Simulation summary

Crystal; Space group; Case; Theory; Remark; Result
InGaS3; Cmc2_1; -; r²SCAN; -; median of the optical transition energies 6.216 eV
YbMgSn; P31m; Yb_Mg^{0}, 27-atom supercell; GGA-PBEsol; -; calculated energy of the lowest unoccupied state relative to the highest occupied state 0.000 eV
SrMgAgAl2; Imm2; V_Al^{0} (5-fold site), 25-atom supercell; GGA-PBEsol; -; electronic density of states near the Fermi level (within about 0.4 eV) 0.525 states/eV per atom
WMo3STe7; Cm; neutral Te vacancy (site 1 of 7), 24-atom cell, from the pure elements; HSE; doubtful: it includes the strain energy of another functional's geometry; defect formation enthalpy ΔH_f 2.86 eV
HfZrTi2N4; P4mm; (110) surface, 4.4 Å thin film; GGA-PBEsol; -; electronic density of states near the Fermi level (within about 0.2 eV) 0.484 states/eV per atom
In7P4As3; R3m; Ru_In (site 1 of 7), 1 of 21 replaced; r²SCAN; doubtful; "total spin magnetic moment of the cell 0.416 Bohr magnetons; largest single-site spin moment (m_max) 0.222 Bohr magnetons"
Ca2Zn3In; Cm; -; optPBE-vdW; -; electronic density of states near the Fermi level (within about 0.2 eV) 0.493 states/eV per atom
Ba2La4Sb3O2; I4/mmm; neutral O interstitial, 33-atom cell, from the pure elements; SevenNet-0 (machine-learned potential); -; defect formation enthalpy ΔH_f -3.86 eV